Formula  System  Theory  Remark  Result
pristine Ru(0001)  Cl atom (in ClIn; bonded to In) of reacted InCl3 (split into ClIn (on Ru) and 2 × Cl (on Ru)), areal coverage of 0.99 per square nanometer  r²SCAN+rVV10  other products may be lower  chlorine–indium bond length 2.32 Å; vertical position with respect to the top non-H surface atom prior to adsorption 4.5 Å
clean (110)-oriented InP surface  Cl atom (bonded to In of the surface) of reacted HCl (split into Cl (on In) and H (on P)), areal coverage of 0.68 per square nanometer  r²SCAN+rVV10  other products may be lower  chlorine–indium bond distance to the surface 2.42 Å; vertical position with respect to the top non-H surface atom prior to adsorption 1.4 Å
gaseous indium trichloride (InCl3)  Cl atom (bonded to In; one of 3 alike), free molecule  r²SCAN+rVV10  -  chlorine–indium bond length 2.30 Å
clean a-InGaZnO₄ slab  Cl atom (bonded to In, and to Zn of the surface) of intact adsorbed InCl3, areal coverage of 0.86 per square nanometer  r²SCAN+rVV10  one small patch, and a learned potential made the glass  chlorine–indium bond length 2.56 Å; chlorine–zinc bond distance to the surface 2.28 Å; vertical position with respect to the top non-H surface atom prior to adsorption 0.5 Å